Simulation summary

Within r2SCAN+rVV10, the reaction Si2H6(g) → SiH3* + SiH3* (dissociative adsorption; SiH3 goes to the Ga atom and SiH3 to the P atom) at the two atoms of one dimer (bare Ga and bare P) on clean GaP(001)-2×4 with mixed dimers (2.36 nm² cell) (remark: charges from the smooth valence density) is found to have a q$_{Bader}$(reacting Ga) at the TS of 0.48 e and a q$_{Bader}$(reacting P) at the TS of -0.94 e.
The etch step *Ga + *NH + HCl(g) + H2O(g) → *Ga-Cl + *NH-H + H2O(g) (HCl splitting its H-Cl bond over Ga and NH, with H2O as the proton's relay) on GaN(10-10) surface with one terminal Ga-F bond per top-layer Ga and one terminal N-H bond per top-layer N (0.99 nm² supercell) was studied in r2SCAN+rVV10 (remark: charges from the smooth valence density), where its net Bader charge on the Ga atom involved in the reaction at the transition state equals 1.76 e, its net Bader charge on the N atom involved in the reaction at the transition state equals -1.57 e, its net Bader charge on the Cl atom involved in the reaction at the transition state equals -0.65 e and its net Bader charge on the O atom involved in the reaction at the transition state equals -1.29 e.
The reaction AsH3(g) → AsH2* + H* (dissociative adsorption; AsH2 goes to the Ga atom and H to the As atom) at two top atoms that face each other across a trough (bare Ga and bare As) on clean GaAs (110) facet (surface cell area 1.35 nm²) was studied in r2SCAN+rVV10, where its net Bader charge of the reacting Ga atom at the saddle point equals 0.72 e and its net Bader charge of the reacting H atom at the saddle point equals 0.03 e.